* beta-Si3N4, neutral N vacancy (site 2 of 2), N-rich limit, 28-atom supercell: GGA-PBEsol (remark: doubtful) formation energy 5.67 eV
* Ti2Co3Al3 in R3m, no. 160, (11-20) slab, 6.9 Å thick film: GGA-PBEsol calculated band gap 0.00 eV
* NaLiN2O6 in R-3: GGA-PBE lattice constant a 4.938 Å, lattice constant c 16.25 Å
* HfZrGe2O8 in I-4m2, no. 119: LDA density 6.579 g/cm³, mean distance to the nearest neighbour 1.808 Å, lattice constant a 6.634 Å, lattice constant c 6.228 Å, mean distance from Ge to its 4 nearest neighbours 1.751 Å
* Ba3Ac in P63/mmc, no. 194, neutral Ba vacancy, Ba-rich limit, 24-atom supercell: r²SCAN formation energy 1.19 eV
* PtSeTe in P3m1, no. 156, (11-20) slab, 3.9 Å thick film: r²SCAN ionization potential 4.87 eV
* β-Co, (111) slab, 4.0 Å thick film: WC magnetic moment 1.66 μB/atom
* GaAl2P3 in P3m1, (11-20) surface, 9.7 Å film: PET-OMAD-S+D3(BJ) (machine-learned potential) surface energy 1.27 J/m2
* RbNaHI in P4mm, no. 99, Te replacing I, Te doping level: 12.5%: r²SCAN net spin moment of the cell 1 μB, largest spin moment on one atom 0.383 μB
* BeZnO2 in I-42d, no. 122, (110) slab, 7.6 Å thick film: GGA-PBE surface energy 1.03 J/m2
* Ti2SnO6 in C222, no. 21: GGA-PBEsol highest zone-centre vibration of the computed cell 959.2 cm⁻¹
* FeO in Fm-3m: GGA-PBE lattice constant a 4.310 Å, density 5.960 g/cm³, mean distance to the nearest neighbour 2.155 Å, mean distance from Fe to its 6 nearest neighbours 2.155 Å [observed: a = 4.31 Å (fcc), density 5.6 g/cm³ (293 K)]